r2SCAN gives Li2S2O7 in Pnma a net spin moment of 0.00 μB per atom.
r2SCAN gives Zr2Nb2C3 in R-3m a net spin moment of 0.00 μB per atom.
r2SCAN+rVV10 predicts that Ba2ZnSe3 in Pnma has a net spin moment of 0.00 μB per atom.
r2SCAN+rVV10 predicts that 2H delafossite AgAlO2 has a net spin moment of 0.00 μB per atom.
r2SCAN+rVV10 predicts that ordered InSb0.25As0.75 in P-43m has a net spin moment of 0.00 μB per atom.
r2SCAN predicts that V2MoSnH in Ama2 has a net spin moment of 0.00 μB per atom.
r2SCAN predicts that NaCaCl3 in R-3 has a net spin moment of 0.00 μB per atom.
HSE06 predicts that YBiO3 in R3c has a net spin moment of 0.00 μB per atom.
r2SCAN predicts that Mn2Fe in I4/mmm has a net spin moment of 0.00 μB per atom.
r2SCAN predicts that TiV3 in P4/nmm has a net spin moment of 0.00 μB per atom.
r2SCAN gives MgGeP2 in I-42d a net spin moment of 0.00 μB per atom.
r2SCAN+U predicts that Cs7Ni4F15 in P21/c has a net spin moment of 0.00 μB per atom.
r2SCAN gives TbCoGa in Pnma (remark: 4f moments left out) a net spin moment of 0.00 μB per atom.
r2SCAN predicts that ZrMn6Sn6 in P6/mmm has a net spin moment of 0.00 μB per atom.
r2SCAN+U+rVV10 predicts that CaCu3Ge4O12 in Im-3 has a net spin moment of 0.15 μB per atom.
r2SCAN gives Hf4C3 in R-3m a net spin moment of 0.00 μB per atom.
r2SCAN predicts that Sr4Pd3P in Pmm2 has a net spin moment of 0.00 μB per atom.
r2SCAN gives ErIrIn in P-62m (remark: 4f moments left out) a net spin moment of 0.00 μB per atom.
HSE06 predicts that SrV2O6 in Pbcn has a net spin moment of 0.00 μB per atom.
r2SCAN predicts that Na2Ta4O11 in R-3c has a net spin moment of 0.00 μB per atom.
r2SCAN+rVV10 predicts that BaIn2P2 in P21/m has a net spin moment of 0.00 μB per atom.
r2SCAN gives Sr4CoNbO8 in Cmmm a net spin moment of 0.00 μB per atom.
vdW-DF-cx gives beta-As2Te3 in R-3m a net spin moment of 0.00 μB per atom.
r2SCAN predicts that beta-MnS in F-43m has a net spin moment of 0.00 μB per atom.
r2SCAN predicts that RhSi in Pnma has a net spin moment of 0.00 μB per atom.
r2SCAN gives SrMg4Au in Pmma a net spin moment of 0.00 μB per atom.
r2SCAN+rVV10 gives chalcopyrite LiAlTe2 a net spin moment of 0.00 μB per atom.
r2SCAN gives Zr5Sn3S in P63/mcm a net spin moment of 0.00 μB per atom.
r2SCAN predicts that ZnSn(BO3)2 in R-3 has a net spin moment of 0.00 μB per atom.
r2SCAN gives Hf2N in Pnnm a net spin moment of 0.00 μB per atom.
r2SCAN gives Ag2SnSe2S in Cmc21 a net spin moment of 0.00 μB per atom.
r2SCAN gives CaH2 in Fm-3m a net spin moment of 0.00 μB per atom.